Computed values

compound  case  method  harmonic frequency calculated in the 64-atom host supercell with one k-point [cm-1]
diamond cubic silicon  Te-C pair (Te_{Si}–Cᵢ), charge +2, C1 symmetry, local vibrational mode: the 3rd highest of 5, mostly of atoms other than the defect's C  PBEsol at r2SCAN's lattice  546